Calculated properties

DFT (LDA) run on Hf2AlN3 (Immm) finished: N(E) within ~0.2 eV of EF = 0.229 states/eV per atom
DFT-r2SCAN run on SrGaTaS₅ (No. 15) finished: hole effective mass mh* harmonically averaged over directions = 0.293 m₀
optB88-vdW run on SrLiAs (No. 194) finished: elastic-constant Debye temperature TD = 340.4 K
r²SCAN+D3(BJ)-ATM run on HfZr4TiN6 (P4mm) finished: average volume per atom = 11.6 Å³/atom
HSE12s run on CaZn₅S₄Te₂ (No. 156) finished: computed smallest direct gap = 1.048 eV
DFT-HSE06 run on PbZn3S4 (P-43m) finished: CBM effective mass = 0.35 m₀
r²SCAN+D3(BJ) run on Hg₄Br₅ClI₂ (No. 42) finished: mean Cl–neighbor distance (2 nearest neighbors) = 2.538 angstrom
PET-MAD-S 1.6 (machine-learned potential) run on CsHgInI₆ (No. 149) (remark: without LO-TO splitting) finished: highest phonon wavenumber at q = 0 (without LO–TO splitting) = 143 cm-1
DFT-HSE06 run on IrAg2In3 (P2/m) finished: computed Eg = 0.00 eV
SOGGA run on Cs₂SeI₄ (No. 139), +2.4% isotropic strain within the (001) plane finished: average high-frequency dielectric constant = 3.591, directionally averaged long-wavelength refractive index = 1.895
BLYP run on CaHgF4 (P4/mmm) finished: C33 = 164.2 GPa, C44 = 21.28 GPa, Poisson's ratio (Voigt–Reuss–Hill average) = 0.362, polycrystalline P-wave velocity = 4.702 km/s, transverse sound velocity vt of the polycrystalline aggregate = 2.184 km/s, elastic-constant Debye temperature TD = 300.2 K
PET-MAD-S 1.6 (machine-learned potential) run on Zn4STe3 (I-42m) finished: ΔHf = -0.67 eV/atom